DFT results

1. Zn16Hg8Mg8SeS31 (010) in Cm, monoclinic: DFT-r2SCAN surface energy 0.48 J/m²
2. MoZn3 in I4/mmm: RPBE adsorption energy of H by RPBE -0.14 eV, adsorption energy of OH by RPBE -0.65 eV, adsorption energy of H less that of OH by RPBE 0.50 eV